According to TASK on r²SCAN geometries, SnO2 (P42/mnm) with F on 3.12% of the O sites (1.7×10²¹ cm⁻³) (periodic array of neutral dopants, at the undoped r2SCAN lattice, no spin-orbit coupling) (remark: the same calculation in HSE06 missed its lab check) has a calculated shift in bandgap energy from the undoped to the doped crystal (host-like band edges) of -0.093 eV.

According to r²SCAN+rVV10, the reaction HfCl4 → HfCl3* + Cl* at a full inhibitor layer of hexanethiol (bound by HexSH → C6H13S* + ½ H2; 5.7 per nm²), less one molecule per cell, on bare Ru(0001) (1.57 nm² cell) (remark: the inhibitors move aside, over an unknown barrier) has a Bader net atomic charge of the reacting Hf at the saddle point of 2.16 e and a Bader net atomic charge of the reacting Cl at the saddle point of -0.54 e.